LDA run on a parallel bilayer of Bi2SeTe2 sliding from AbCaB CaBcA to AbCaB AbCaB stacking, sites lettered from the bottom, anions in capitals (remark: not checked against measurements; the LDA lacks long-range dispersion) finished: interlayer binding energy (in AbCaB CaBcA stacking) = 17.73 meV/Å²
LAK on r²SCAN geometries run on Ga-Zn-O in the amorphous phase (Ga:Zn at. ratio 5:1), Ga atom (with a share of the trapped electrons; neighbours O at 1.84, 1.91 and 1.95 Å; nearest metal Ga at 2.39 Å; 2.47 Å from the defect) at interstitial H (charge -1; as a hydroxyl; nearest metals Ga at 2.3 Å, Ga at 2.5 Å, Ga at 2.6 Å, Zn at 2.7 Å and Ga at 2.9 Å) (remark: such values missed their lab check; a learned potential made the glass; metals trap two of the electrons) finished: quadrupole interaction constant C_Q of the ⁷¹Ga nucleus = -32.9 MHz, η_Q = 0.68
ωB97M-V/C-PCM//B3LYP-D4 run on the aqueous cleavage of the Ti-N bond of Ti(NH2)3-NHTi(NH2)3 (a cluster model of a nitrogen-rich nitride of Ti) by OH⁻, 3 further explicit waters, etchant at 1 mol/L, hydrolysis (remark: this method missed its lab check; the metal has fewer neighbors than in many solids, so may react far more easily than its film; the metal may hold too few waters; ωB97M-V's barriers on metals are below measured ones; forms with a further bridge, which can be much lower, were left out) finished: Gibbs free energy barrier at 25 °C (largest rise from the reactants or any preceding minimum) = 27.5 kJ/mol, lg(k/s⁻¹) per bond from Eyring theory at 25 °C and c(etchant) = 1 mol/L = 8.0
ωB97M-V/C-PCM//B3LYP-D4 with no outer waters run on formation of [Ba(C5H7O2)(H2O)7]⁺ from [Ba(H2O)9]²⁺ and C5H7O2⁻ with release of 2 H2O in aqueous solution, ligand, in any protonation state: acetylacetonate (remark: the same calculation in ωB97M-V/SMD missed its lab check) finished: log10 of the stability constant at 25 °C = 7.3
r²SCAN run on In-Ga-O in the amorphous phase (In:Ga at. ratio 3:1), O atom (neighbours Ga at 1.81 Å (which has 4 O), In at 2.19 Å (5 O), In at 2.37 Å (7 O); 2.48 Å from the defect) at an O vacancy holding two H (charge 0; as two H on metals; the missing O was bonded to 2 In and 2 Ga; nearest metals Ga at 1.8 Å, In at 2.3 Å, Ga at 2.5 Å, In at 2.6 Å and Ga at 3.5 Å) (remark: such values missed their lab check; a learned potential made the glass; the sign means little, as η is near 1) finished: ¹⁷O C_Q = 5.43 MHz, η_Q = 0.90
r²SCAN+rVV10 run on GaP(110), otherwise clean, reaction AsH3(g) + CH3* → AsH2* + CH4(g) (exchange with a surface group; the molecule's H atom bonds to the surface group's C atom, and the rest of the molecule stays on the surface) at a surface Ga atom, hydrogen attached to an adjacent phosphorus atom, in-plane cell area 1.25 nm² finished: change in the slab's outward dipole per supercell on going from the initial surface to the saddle point = 0.29 e Å, post-step minus pre-step surface dipole moment per cell (outward positive, any released gas excluded) = -0.10 e Å
harmonic transition-state theory on rev-vdW-DF2 run on the reaction CH3CH2OH* + Cl* → CH3CH2O* + HCl* on Ir(111) precovered with 7.8 Cl per nm², 1.03 nm² cell (remark: this method missed its lab check on clean surfaces' barriers; the layer rearranges into a higher form than its reference, and a lower one may exist; the barrier may be too high, as the path starts above the reactants' lowest state; the search may have missed a lower arrangement of the layer) finished: log10(k_f/s⁻¹) at 200 °C, per site at unit coverages = 0.0, log10(k_f/s⁻¹) at 300 °C, per site at unit coverages = 2.2, log10(k_f/s⁻¹) at 400 °C, per site at unit coverages = 3.8, log₁₀(k_−1/s⁻¹), reverse step, per site with θ = 1 for each reacting adsorbate, T = 300 °C = 8.4
ωB97X-D3(BJ) run on intermediate of the gas-phase protolysis Rh(hfac)(CO)2 + N2H4 → Rh(NH2NH)(CO)2 + Hhfac, singlet, whose only reacting bonds are the old H-N and the new Rh-N; Hhfac: hexafluoroacetylacetone (enol), hfac: hexafluoroacetylacetonate finished: Rh–O distance (bond broken in the reaction) = 3.79 angstrom, Mayer bond order for the rhodium–oxygen bond that undergoes cleavage in the reaction = 0.00, H–N distance (bond broken in the reaction) = 1.07 angstrom, Mayer bond order for the hydrogen–nitrogen bond that undergoes cleavage in the reaction = 0.84, d(Rh–N) for the bond formed by the reaction = 2.05 angstrom, Mayer bond index of the Rh-N bond that the reaction creates = 0.97
r²SCAN run on Si dangling bond with N, N, O back bonds plus an extra OH, near the interface of Si2N2O and Si(001), 3.4 Å deep in a-Si2N2O, measured from interface 2 (remark: one site in one model; shallow levels aren't counted; a lower structure may be missing; the passivant also bonds to other atoms) finished: stable charge state throughout the Si band gap = 0.00 e
HSE06 on r²SCAN+rVV10 geometries run on polar orthorhombic (Pca21) HfO2 with Sc on 6.25% of the cation sites and compensating vacancies on 1.56% of the O sites, clamped to the polar phase's (111) plane at +1% biaxial strain, in its own lowest orientation, one quasi-random Hf30Sc2O63 cell (remark: not checked against measurements) finished: offset of the highest occupied level from that of the polar Pca2_1 film, aligned at the anions = 0.00 eV, conduction band minimum relative to that of the polar Pca21 film (aligned at the anions) = 0.00 eV
PBEsol ΔSCF on r²SCAN geometries run on sphalerite (ZnS), zinc-site tin, charge +2, atom: S with 1 Sn at 2.42 Å and 3 Zn at 2.44 Å, 2.4 Å from the defect (remark: such values missed their lab check, which had only other elements) finished: E_B(S 2p) − E_B(S 2p, perfect crystal) = 1.31 eV
transition-state theory with Eckart tunneling on ωB97M-V//ωB97X-D3(BJ) run on homogeneous gas-phase protolytic reaction between GeH3OCH3 and CH3OH producing GeH2(OCH3)2 and H2 (remark: this method missed its lab check on rates) finished: log10 P_rxn (per collision, T = 100 °C, high-pressure limit) = -24.5, log10 P_rxn (per collision, T = 200 °C, high-pressure limit) = -20.5, log10 P_rxn (per collision, T = 300 °C, high-pressure limit) = -17.9, log10 P_rxn (per collision, T = 400 °C, high-pressure limit) = -16.0
r²SCAN run on amorphous InGaZnO_x (In/Ga/Zn molar ratio 3/2/1), O atom (bonded to 2 In and 1 Ga at 1.88 to 2.10 Å), pristine structure from quench run 8 (remark: such values missed their lab check; a learned potential made the glass) finished: ¹⁷O C_Q = 3.77 MHz, η_Q = 0.56
r²SCAN+rVV10 run on HF-covered Si(111)-(2×2) adatom–rest-atom reconstruction (7.8 HF per nm², starting from the bare surface), removal of one surface atom as SiF3(g), 1.53 nm^2 surface supercell (remark: not checked against measurements; a rebuilt layer, which a real surface needn't reach; an upper bound) finished: ΔE_removal at the most favorable site found, with any ligands drawn from the surface = 2.89 eV
rev-vdW-DF2 run on clean Pd(111) single-crystal surface, ordered monolayer of the amine C10H6F17N (R-NH2 → RNH2*, R = 1H,1H,2H,2H-perfluorodecyl), coverage 3.05 molecules nm⁻², 1 per surface cell (remark: this kind of calculation missed its lab check; r2SCAN+rVV10's magnetism here may be an artefact) finished: ML thickness (top atom of uncoated substrate to top atom of film, leaving out H) = 12.1 angstrom
PBEsol on HSE06 geometries run on AlN, complex of aluminum-site silicon and aluminum-site zinc, charge +1, spin 1/2, about C1 symmetry, nucleus: Zn with 4 N at 1.95 to 2.22 Å, part of the defect, 2.22 Å from the atom with the most spin finished: ⁶⁷Zn quadrupolar coupling constant C_Q = 44.7 MHz, net unpaired spin inside the atomic Voronoi polyhedron = 0.059 electrons
PBEsol on HSE06 geometries run on GaAs, complex of arsenic-site oxygen and the hydrogen interstitial, charge +1, spin 1/2, about Cs symmetry, nucleus: Ga with 4 As at 2.45 Å, 3.93 Å from the atom with the most spin, mean of 2 alike (remark: this charge is never the stable one) finished: net unpaired spin inside the atomic Voronoi polyhedron = 0.021 electrons
DD-PBE0 on HSE06 geometries run on ferroelectric orthorhombic HfO2, complex of hafnium-site lanthanum and the hydrogen interstitial, charge -1, spin 1/2, about C1 symmetry, nucleus: Hf with 7 O at 2.02 to 2.26 Å, 4.28 Å from the atom with the most spin (remark: this charge is never the stable one; the electron may be partly the host's own) finished: net unpaired spin inside the atomic Voronoi polyhedron = 0.007 electrons
PBEsol on rescaled r²SCAN geometries run on one carbon atom introduced into the amorphous Ti42C17N41 structure, in one cell, at the highest saddle of the easiest endless path, with nearby atoms N 2.03, Ti 2.05, Ti 2.08, Ti 2.10, Ti 2.21, N 2.27, Ti 2.30 Å away, without zero-point energy (remark: not checked against measurements; the glass itself settled at a site, which makes this unsure; a most stable site has a host atom moved to another place, and a lower one may have been missed; an unconverged hop may be higher; exchange with the host's own atoms wasn't searched, and may be easier; for H in metallic glasses such barriers are mostly above the measured ones; a learned potential made the glass) finished: activation energy for diffusion = 3.56 eV
r²SCAN run on Al3Pd2 (P-3m1, no. 164), cleavage fracture on (01-12) planes, Ni2Al3-type, both surfaces terminated by Pd and Al, cut at an interlayer spacing of 1.93 Å (remark: the indices depend on the axes' setting, which may be turned 180° about c from the usual one) finished: unrelaxed E_sep (opening δ = 0.15 Å) = 0.095 J m⁻², unrelaxed E_sep (opening δ = 0.3 Å) = 0.326 J m⁻², unrelaxed E_sep (opening δ = 0.45 Å) = 0.630 J m⁻², unrelaxed E_sep (opening δ = 0.6 Å) = 0.962 J m⁻², unrelaxed E_sep (opening δ = 0.8 Å) = 1.400 J m⁻², unrelaxed E_sep (opening δ = 1.05 Å) = 1.890 J m⁻²
rev-vdW-DF2 run on single Rh_Si substitutional defect in the first atomic layer of CsCl-type RuSi(110) with mixed Ru/Si termination (remark: this method missed its lab check on pure metals) finished: reaction energy ΔE for host + Rh(s) → Rh-substituted host + Si(s) = 1.86 eV, ΔE_seg (this site minus the equivalent site at 4.2 Å depth) = -0.30 eV
rev-vdW-DF2 run on hydroxylated α-Al2O3(0001), with 15.3 bridging OH per nm², band of the O-H stretch of weakly hydrogen-bonded OH bonded to two Al (2 modes per cell) at the reacting site before the step O-H* + (O)2MoF4* → (O)3MoF3* + HF (earlier: MoF6 binds at O-H and loses F as HF, then the grafted group loses F as HF to another O-H), 1.4 nm² cell (remark: not checked against measurements) finished: surface-normal component of the infrared intensity per cell = 40 km/mol
harmonic transition-state theory on r²SCAN+rVV10//rev-vdW-DF2 run on reaction Si2Cl6* → SiCl2SiCl3* + Cl* on Si-terminated CoSi2(111) precovered with 2.7 Me-amd per nm², 1.49 nm² cell, Me-amd: N,N'-dimethylacetamidinate (remark: the same calculation in rev-vdW-DF2 missed its lab check on clean surfaces' barriers; the layer has a lower arrangement that the search missed; the barrier may be too low, as DFT didn't follow the whole path; may be too fast, as any rise to the separated fragments isn't counted) finished: 200 °C forward rate constant, log10(k/s⁻¹) = 7.3, 300 °C forward rate constant, log10(k/s⁻¹) = 8.3, 400 °C forward rate constant, log10(k/s⁻¹) = 9.0, log10 γ (reaction probability per gas-phase collision with the surface, no blocking by the layer, 300 °C) = -3.2
detailed balance with unit sticking on r²SCAN+rVV10//rev-vdW-DF2 run on SiI3OCH(CH2N(CH3)2)(CH3) on the Ni/Si-terminated (010) surface of NiSi (axes b < a < c) (remark: the same calculation in rev-vdW-DF2 missed its lab check on binding energies; the surface itself rearranges) finished: log₁₀ of the desorption rate coefficient in s⁻¹ at 200 °C = -1.1, log₁₀ of the desorption rate coefficient in s⁻¹ at 300 °C = 2.5, log₁₀ of the desorption rate coefficient in s⁻¹ at 400 °C = 5.0